When the recoil ejection of H from the surface of a-SiO2 with 2.1 OSi(CH3)3 and 2.1 OH per nm² (kick along the outward normal to the H atom, which has 1 H-O bond to the surface and lies 3.80 Å below the highest atom, 1.45 nm² cell at 0 K, one trajectory after a recoil of 8.55 eV) is calculated with r²SCAN molecular dynamics (remark: a learned potential made the glass), the restoring force on the hydrogen atom at t = 15.12 fs is 0.59 eV/Å, the restoring force on the hydrogen atom at t = 18.27 fs is 0.14 eV/Å, the restoring force on the hydrogen atom at t = 21.54 fs is -0.03 eV/Å, the restoring force on the hydrogen atom at t = 24.84 fs is -0.01 eV/Å, the restoring force on the hydrogen atom at t = 28.13 fs is 0.01 eV/Å and the restoring force on the hydrogen atom at t = 31.43 fs is 0.01 eV/Å.